1. baddeleyite-type HfO$_{2}$, complex of a Ta dopant on a Hf site and an In dopant on a Hf site, charge -1, spin 1/2, about C1 symmetry, nucleus: O with 1 Hf at 2.01 Å, 1 Ta at 2.01 Å and 1 In at 2.24 Å, 2.01 Å from the atom with the most spin: HSE06 isotropic ¹⁷O hyperfine coupling a 4.88 MHz, axial ¹⁷O hyperfine coupling b (A∥ = a + 2b) -2.89 MHz, net spin on the atom (in its Voronoi cell) 0.033 electrons, net s spin on the atom (in its PAW sphere) -0.001 electrons